| Crystal | Space group | Method | Wavelength (dip in reflectance) [nm] | Reflectance (dip in reflectance) [%] |
|---|---|---|---|---|
| Sc2HfN3 | P-3m1 | DFT-r2SCAN | 550 | 1 |
| CrCo$_2$GaC (chromium cobalt gallium carbide) | P4/mmm, no. 123 | DFT-r2SCAN | 400 | 39 |